Calculated properties

Within optB88-vdW, neutral Vac<sub>Se</sub> (site 3 of 3) in ordered TaWS<sub>2.5</sub>Se<sub>1.5</sub> (Cm) (24 atoms per supercell, pure elements as reference) (remark: doubtful: it includes the strain energy of another functional's geometry) is found to have a formation energy E<sub>f</sub> of 2.3 eV.
Neutral Vac<sub>Bi</sub> (next to 3 Bi and 3 S) in ordered Bi<sub>2</sub>Se<sub>0.5</sub>S<sub>0.5</sub> (P-3m1) (36 atoms per supercell, pure elements as reference) was studied in vdW-DF2 (remark: doubtful: it includes the strain energy of another functional's geometry), where its formation energy E<sub>f</sub> equals -0.5 eV.